Computed values

clean ruthenium (0001) surface, tricarbonyl(trimethylenemethane)ruthenium adsorbed on a full inhibitor layer of acetic acid (bound by AcOH → C2H3O2* + ½ H2; 7.6 per nm²), 1.57 nm² slab cell, gas phase at 10 Pa by transition-state theory on optB88-vdW//r²SCAN+rVV10 (remark: not checked against measurements; with estimated vibrations) -> log10(θ) at adsorption-desorption equilibrium for the intact molecule, 250 °C, reactions ignored -9.8
amorphous SiO2 with 4.1 OH per nm², tricarbonyl(trimethylenemethane)ruthenium adsorbed on a full inhibitor layer of butyltrihydroxysilane (bound by Si(nBu)(OH)3 + H* → SiC4H11O2* + H2O; 2.8 per nm²), less one molecule per cell,, 1.45 nm² cell, gas at 10 Pa by transition-state theory on ωB97M-V//r²SCAN+rVV10 (remark: not checked against measurements; one patch of a glass that a learned potential made; the slab has a lower form; with estimated vibrations) -> log10(θ) at adsorption-desorption equilibrium for the intact molecule, 250 °C, reactions ignored -7.6
OH-terminated amorphous HfO2 (6.7 OH nm⁻²), H2O adsorbed on a full inhibitor layer of methanesulfonic acid (bound by MeSO3H + OH* → CH3SO3* + H2O; 4.2 per nm²), 1.19 nm² slab cell, gas phase at 10 Pa by transition-state theory on r²SCAN+rVV10 (remark: this method missed its lab check on layers' densities and losses; one patch of a glass that a learned potential made) -> log10(θ) at adsorption-desorption equilibrium for the intact molecule, 250 °C, reactions ignored -3.1
OH-terminated amorphous Al2O3 (7.2 OH nm⁻²), Mo(CO)6 adsorbed on a full inhibitor layer of trichloro(propyl)silane (bound by Si(nPr)Cl3 + H* → SiC3H7Cl2* + HCl; 2.7 per nm²), 1.11 nm² slab cell, gas phase at 10 Pa by transition-state theory on rev-vdW-DF2//r²SCAN+rVV10 (remark: not checked against measurements; one patch of a glass that a learned potential made; the slab has a lower form; with estimated vibrations) -> log10(θ) at adsorption-desorption equilibrium for the intact molecule, 250 °C, reactions ignored -7.5
a-Si3N4 surface bearing 4.3 NH2 groups and 4.3 NH groups per nm², HfCl4 adsorbed on a full inhibitor layer of benzotriazole (bound by benzotriazole + NH2* → C6H4N3* + NH3; 3.4 per nm²), less one molecule per cell,, 1.16 nm² slab cell, gas phase at 10 Pa by transition-state theory on rev-vdW-DF2//r²SCAN+rVV10 (remark: not checked against measurements; one patch of a glass that a learned potential made; the slab has a lower form; with estimated vibrations) -> log10(θ) at adsorption-desorption equilibrium for the intact molecule, 250 °C, reactions ignored -4.3
bare Mo(110), Mo(CO)6 adsorbed on a full inhibitor layer of butanoic acid (bound by nPrCOOH → C4H7O* + O* + ½ H2; 3.9 per nm²), 1.54 nm² cell, gas at 10 Pa by transition-state theory on rev-vdW-DF2//r²SCAN+rVV10 (remark: not checked against measurements; with estimated vibrations) -> log10(θ) at adsorption-desorption equilibrium for the intact molecule, 250 °C, reactions ignored -9.7
clean tungsten (110) surface, butyltrihydroxysilane adsorbed, 1.13 nm² slab cell, gas phase at 10 Pa by transition-state theory on rev-vdW-DF2//r²SCAN+rVV10 (remark: this method missed its lab check on desorption; the adsorbed molecule has a nearly broken bond) -> log10(θ) at adsorption-desorption equilibrium for the intact molecule, 250 °C, reactions ignored -0.1